Simulation summary

r2SCAN+rVV10 run on C18H20Cu2I2N2O4S2 in P-1, (10-1) surface, ending in OH (out of O2H) over O (out of O2H) and H, from the bulk band edges finished: VBM depth below vacuum = 4.97 eV